gaseous Te(NH2)(NEtMe)⁺, doublet, cation of: amido(ethylmethylamido)tellurium | ωB97X-D3(BJ) (remark: the ion is at best metastable) | ZPVE: 3.727 eV
gaseous AlBr⁺, doublet, cation of: aluminium monobromide | ωB97X-D3(BJ) | ZPVE: 0.030 eV | harmonic frequency: 479 cm^-1
gaseous [AlMe2Cl]2, name: chlorodimethylaluminium dimer | ωB97X-D3(BJ) | ZPVE: 4.024 eV
gaseous SbEt3, name: triethylantimony | ωB97X-D3(BJ) | ZPVE: 5.367 eV
gaseous SnCp⁻, triplet, rearranged, anion of: (cyclopentadienyl)tin | ωB97X-D3(BJ) | ZPVE: 2.226 eV
gaseous SiMe2(SiH3)⁻, singlet, anion of: dimethyl(silyl)silicon | ωB97X-D3(BJ) | ZPVE: 2.637 eV
gaseous RuOCl3⁺, triplet, cation of: trichlorooxoruthenium | ωB97X-D3(BJ) | ZPVE: 0.210 eV | lowest normal-mode frequency (harmonic): 118 cm^-1 | max. harmonic vib. freq.: 1074 cm^-1
gaseous ZnMe(Me-amd), name: (N,N'-dimethylacetamidinato)(methyl)zinc | ωB97X-D3(BJ) | ZPVE: 4.545 eV
gaseous BH(OtBu), name: (tert-butoxo)hydridoboron | ωB97X-D3(BJ) | ZPVE: 3.738 eV
gaseous MoO2Br⁺, singlet, cation of: bromodioxomolybdenum | ωB97X-D3(BJ) | ZPVE: 0.211 eV
gaseous BMe(OMe)⁻, singlet, anion of: methoxo(methyl)boron | ωB97X-D3(BJ) | ZPVE: 2.167 eV
gaseous SiH2(PMe3), name: dihydrido(trimethylphosphine)silicon | ωB97X-D3(BJ) | ZPVE: 3.552 eV
gaseous MoH(CO)4, name: tetracarbonylhydridomolybdenum | ωB97X-D3(BJ) | ZPVE: 1.080 eV
gaseous RhF5, name: rhodium pentafluoride | ωB97X-D3(BJ) | ZPVE: 0.316 eV | lowest normal-mode frequency (harmonic): 162 cm^-1 | max. harmonic vib. freq.: 743 cm^-1
gaseous MoCl3(NH2), name: amidotrichloromolybdenum | ωB97X-D3(BJ) | ZPVE: 0.797 eV | lowest normal-mode frequency (harmonic): 81 cm^-1 | max. harmonic vib. freq.: 3658 cm^-1
gaseous InMe(PH3)⁻, doublet, anion of: methyl(phosphine)indium | ωB97X-D3(BJ) (remark: more diffuse functions might bind the anion more) | ZPVE: 1.614 eV
gaseous GaI⁺, doublet, cation of: gallium monoiodide | ωB97X-D3(BJ) (remark: the ion may have a lower form) | ZPVE: 0.014 eV | harmonic frequency: 232 cm^-1
gaseous AlMe(nPr), name: methyl(propyl)aluminium | ωB97X-D3(BJ) | ZPVE: 3.502 eV
gaseous AlCl⁺, doublet, cation of: aluminium monochloride | ωB97X-D3(BJ) | ZPVE: 0.038 eV | harmonic frequency: 612 cm^-1
gaseous WO(NMe2)2⁻, doublet, anion of: bis(dimethylamido)oxotungsten | ωB97X-D3(BJ) | ZPVE: 4.479 eV
gaseous Ir(CO)2⁺, singlet, cation of: dicarbonyliridium | ωB97X-D3(BJ) (remark: a ground state's spin is unsure; the ion may have a lower form) | ZPVE: 0.470 eV | lowest normal-mode frequency (harmonic): 115 cm^-1 | max. harmonic vib. freq.: 2284 cm^-1
gaseous Ir(PF3)2, name: bis(trifluorophosphine)iridium | ωB97X-D3(BJ) | ZPVE: 0.589 eV
gaseous FeI(CO)4, name: tetracarbonyliodoiron | ωB97X-D3(BJ) | ZPVE: 0.939 eV
gaseous GaMe2(NCO)⁺, doublet, cation of: (isocyanato)dimethylgallium | ωB97X-D3(BJ) | ZPVE: 2.280 eV
gaseous Ru(Me-amd)2, name: bis(N,N'-dimethylacetamidinato)ruthenium | ωB97X-D3(BJ) | ZPVE: 7.181 eV
gaseous GeCl2(OEt)⁻, singlet, anion of: dichloro(ethoxo)germanium | ωB97X-D3(BJ) | ZPVE: 1.972 eV
gaseous Ir(CO)(PF3)⁺, singlet, cation of: carbonyl(trifluorophosphine)iridium | ωB97X-D3(BJ) | ZPVE: 0.554 eV | lowest normal-mode frequency (harmonic): 29 cm^-1 | max. harmonic vib. freq.: 2234 cm^-1
gaseous SnH3(iPr), name: trihydrido(isopropyl)tin | ωB97X-D3(BJ) | ZPVE: 3.108 eV
gaseous GeCl3(OtBu)⁻, doublet, anion of: (tert-butoxy)trichlorogermane | ωB97X-D3(BJ) | ZPVE: 3.521 eV
gaseous SnMe, name: methyltin | ωB97X-D3(BJ) | ZPVE: 0.923 eV | lowest normal-mode frequency (harmonic): 476 cm^-1 | max. harmonic vib. freq.: 3140 cm^-1
gaseous Si(tBu)F3⁻, doublet, anion of: (tert-butyl)trifluorosilane | ωB97X-D3(BJ) (remark: the ion is at best metastable) | ZPVE: 3.515 eV
gaseous InMe2Ph, name: dimethyl(phenyl)indium | ωB97X-D3(BJ) | ZPVE: 4.401 eV